Calculated properties

With RPBE + defect scattering theory, we obtain for the rhodium silicide RhSi (space group Pnma, orthorhombic) (remark: not checked against measurements; this defect holds the excess only above a site fraction of about 2e-10 at 400 °C; only the initial slope, as a whole at.% may add far less) a Δρ_0 per at.% excess Si, Si_Rh antisite-compensated, dilute limit of 170 μΩ·cm.
Calculations on the gas-phase formation of SiH3SiCl3 and HCl from SiCl4 and SiH4 by silylation with PBE0-D3(BJ)//ωB97X-D3(BJ) (remark: not checked against measurements) yield an enthalpy change of the reaction at 298 K of 75.6 kJ mol⁻¹.
With r2SCAN+rVV10, we obtain for the reaction GeH3* + H* → GeH2* + H2(g) (elimination from an adsorbed fragment; the group's H leaves with the other site's H, and its Ge atom bonds to that site) at the two atoms of one dimer (Si-GeH3 and Si-H) on Si(001)-(2×1) with all other surface sites capped by H (cell cross-section 2.36 nm² parallel to the surface) (remark: not checked against measurements) a reaction energy including product desorption of 1.27 eV, a reaction energy, final state = products on the surface before desorption of 1.22 eV and an energy needed to release the adsorbed product into the gas phase of 0.05 eV.
With TASK on r2SCAN+rVV10 geometries, we obtain for a shorted thin-film capacitor of wurtzite-structured AlN(0001) with Ti-terminated TiN(111) as top and bottom electrodes (thickness 6 cation planes, B1-TiN strained in plane to the ferroelectric, atomically sharp interfaces, monodomain) (remark: the same calculation in HSE06 missed its lab check; the film is so thin that its interfaces distort its middle; sensitive to spin) a φ_Bn at the interface where P points from the electrode into the film of 2.75 eV, an electron Schottky barrier height with polarization pointing toward the interface of 3.20 eV, a depth of the valence-band maximum below the electrode Fermi level (P away from the interface) of 3.27 eV and a hole barrier height for polarization directed toward the interface of 2.82 eV.
Calculations on the dissociation of SiHN(C(CH3)(NCH(CH3)2))(CH(CH3)2)* into iPr-amd* and SiH* on the Co(0001) surface (iPr-amd: N,N'-diisopropylacetamidinate) with RPBE//rev-vdW-DF2 yield an activation energy from the adsorbed reactant of 0.95 eV.
Calculations on a surface Si atom (bonded to 3 Co and 2 Si, and to N of the adsorbate; 0.1 Å above the adsorbate-free surface's top heavy atom) beside intact adsorbed Sn(NMe2)4 on Si-terminated bare CoSi2(111) surface (outermost trilayer Si-Co-Si) (surface coverage 0.91 nm⁻²) with r2SCAN+rVV10 (remark: partly dissociated, with a bond stretched by over 18%; at best metastable, as a reacted form is lower) yield a Si-Co bond length (min) of 2.25 Å, a longest Si-Co bond distance of 2.33 Å, a shortest Si-Si bond distance of 2.51 Å, a longest Si-Si bond distance of 2.57 Å and a Si(surface)-N(adsorbate) bond distance of 1.86 Å.
With r2SCAN on HSE06 geometries, we obtain for Sn on Zn's site in wurtzite ZnO (space group P63mc) (charge +1, spin 1/2, about C3v symmetry, nucleus: O with 4 Zn at 1.95 to 1.97 Å, 4.99 Å from the atom with the most spin, mean of 3 alike) (remark: probably depends on the cell's size) an eQV_zz/h at the ¹⁷O nucleus of -0.19 MHz and a spin-up minus spin-down electron count in the atom's Voronoi cell of 0.007 electrons.
With DFT-r2SCAN, we obtain for the W-doped Σ3 (111)[1-10] coherent twin grain boundary of fcc Cu (substitutional solute on the Cu site, 6.02 atoms nm⁻²) (remark: the solute's site lies off the boundary plane) a minimum W-Cu distance of 2.53 Å, a Bader partial charge on the W solute of 0.58 e and a grain boundary expansion relative to the clean boundary, measured along the boundary normal of 0.20 Å.
With DFT-r2SCAN, we obtain for an N vacancy near the interface of SiO2 on Si3N4 (1.1 Å into the amorphous Si3N4 from interface 2, at a site bonded to 3 Si) (remark: one site in one model; shallow levels aren't counted; the defect moves or rebonds away from this site) a thermodynamically stable charge state with E_F at the valence band maximum of amorphous Si3N4 of 1 e and a stable defect charge for the Fermi level at the bottom of the conduction band of amorphous Si3N4 of -1 e.
With LDA + Kubo-Greenwood on PBEsol geometries, we obtain for randomly distributed O interstitials in intermetallic Al3Nb (space group I4/mmm, tetragonal) (D0₂₂ structure, 12.0 defects per 100 lattice sites, static lattice, directionally averaged) (remark: not checked against measurements; over 15% unsure, as the sampled cells differ; the extrapolation to zero broadening is over 20% unsure; the true value may be far higher, owing to localization; the host has few or slow carriers, so it may be off severalfold; functionals differ widely on it) a residual electrical resistivity of 540 μΩ·cm and a residual electrical resistivity normalized by defect concentration of 45 μΩ cm per % of sites.
With ωB97M-V//ωB97X-D3(BJ), we obtain for the reaction CF3Cl(g) → CF3(g) + Cl(g) (remark: not checked against measurements) a dissociation energy at 0 K of 3.77 eV.
With HISS, we obtain for a Pt atom occupying a Ga lattice site in wurtzite GaN (space group P6_3mc, hexagonal) (total magnetization (μB): 2 for q = -1, 1 for q = -2) (remark: such values missed their lab check) an E(q = -1, R_eq of q = -2) − E(q = -1, R_eq of q = -1) of 0.90 eV, a Huang–Rhys factor S for relaxation in charge state -1 from the geometry of charge state -2 of 41, an effective phonon energy ħΩ in charge state -1, along the -1/-2 configuration coordinate of 19 meV, an E(q = -2, R_eq of q = -1) − E(q = -2, R_eq of q = -2) of 0.77 eV, a Huang–Rhys factor S for relaxation in charge state -2 from the geometry of charge state -1 of 42 and an effective phonon energy ħΩ in charge state -2, along the -1/-2 configuration coordinate of 16 meV.
Calculations on gaseous SiHClBr2 (name: dibromochlorosilane) with ωB97X-D3(BJ) yield a ZPE correction of 0.365 eV, a lowest vibrational frequency in the harmonic approximation of 116 cm-1 and a highest harmonic frequency ω_max of 2331 cm-1.
Calculations on Pt ad-cluster of 6 atoms on Pt(111) (unreacted on the surface) with r2SCAN+rVV10 (remark: this method missed its lab check; a larger cell may hold a lower, longer shape; the program warned about an electronic state) yield an energy of the heaped or upright form less the flat-lying form of 0.70 eV.
With RPBE//r2SCAN+rVV10, we obtain for the reaction C5H9O2* → C5H9O* + O* at a full inhibitor layer of pivalic acid (bound by tBuCOOH → C5H9O2* + ½ H2; 3.8 per nm²) on bare Ru(0001) (1.57 nm² cell) (remark: r2SCAN+rVV10 missed its lab check on layers' densities and losses) a reaction barrier of 1.26 eV.
With scalar-relativistic Hartree-Fock, we obtain for a free pair of neutral neon and xenon atoms (lowest electronic state found, unrestricted calculation) (remark: unlike r2SCAN's) a number of excess majority-spin electrons at a distance of 0.6 Å of 2.